1. Ti2GaSeS2 (C2), (100) surface, 14.1 Å film: GGA-PBE electron work function 5.18 eV
2. CdSe, (110) film, about 8 Å thick, with Te for the outermost Se: LDA electron work function 4.97 eV
3. hafnium nitride (HfN) (P6$_3$/mmc), (10$\bar{1}$0)-oriented surface, 10.9 Å thick layer: LDA electron work function 3.96 eV [experiment: HfN (Fm-3m): work function 3.7 eV]
4. eta2-CuAl(010) surface, 8.0 Å thick layer: r²SCAN electron work function 4.75 eV
5. TaWSe4 (C2/m), sheet, 2 layers: PBE+D3(BJ) electron work function 5.32 eV
6. Bi2OS2, P substituting for S (1-fold site) in a sheet, 12.5% P: LAK (remark: doubtful) electron work function 5.46 eV
7. HfSe(11$\bar{2}$0) surface (P$\bar{6}$m2), 5.2 Å thick layer: rSCAN electron work function 3.66 eV
8. MoTa$_6$(001) surface (C2/m), 21.7 Å thick layer: GGA-PBE electron work function 3.83 eV
9. CoTi, (110) film, about 8 Å thick, with Mn for the outermost Ti: PW91 electron work function 4.22 eV
10. IrNa$_4$O$_4$(001) surface (I4/m), 9.4 Å thick layer: GGA-PBEsol electron work function 3.26 eV
11. CuSi$_2$P$_3$(11$\bar{2}$0) surface (P3m1), 7.5 Å thick layer: RPBE+D3 electron work function 4.78 eV
12. iron monoboride (FeB) (Pnma), (001)-oriented surface, 5.9 Å thick layer: GGA-PBEsol electron work function 4.80 eV [experiment: FeB (Pnma): work function 3.6 eV]
13. tantalum tetratelluride (TaTe$_4$), (110) film, thickness ~9 Å, S replacing the outermost Te atoms: optB88-vdW electron work function 4.37 eV
14. CoReP(010) surface (Pnma), 7.6 Å thick layer: LDA electron work function 5.19 eV
15. NbTaC$_2$(11$\bar{2}$0) surface (P$\bar{6}$m2), 4.5 Å thick layer: LDA electron work function 4.19 eV
16. nickel gallium sulfide (NiGa$_2$S$_4$), Sn$_{Ga}$ in a sheet, on 1 of 8 sublattice sites: GGA-PBE (remark: not the ground state) electron work function 4.32 eV
17. CuO (P42/mmc), (101) surface, 5.1 Å film: GGA-PBE electron work function 5.61 eV [experiment: CuO (tenorite, C2/c): work function 5.3 eV]
18. Ge2SbAlSe5 (P3m1), sheet, 2 layers: r²SCAN (remark: doubtful) electron work function 3.99 eV
19. titanium tribromide (TiBr$_3$) (R$\bar{3}$), sheet, 2L: optB88-vdW electron work function 5.12 eV
20. AgW$_4$(010) surface (Fmmm), 6.7 Å thick layer: GGA-PBE electron work function 4.77 eV
21. B2 AgSc(110) surface (Pm$\bar{3}$m), 14.4 Å thick layer: GGA-PBEsol electron work function 3.69 eV
22. NiHfGe$_2$(100) surface (Pmn2$_1$), 7.8 Å thick layer: r²SCAN electron work function 4.22 eV
23. Ca2Bi (I4/mmm), (001) surface, 8.5 Å film: GGA-PBE electron work function 2.94 eV
24. NiFe$_4$(100) surface (C2/m), 5.7 Å thick layer: AM05 electron work function 3.80 eV